According to SevenNet-l3i5 (machine-learned potential), GaInSc$_{2}$N$_{4}$ [P2/m] has a formation energy of -0.9 eV per atom.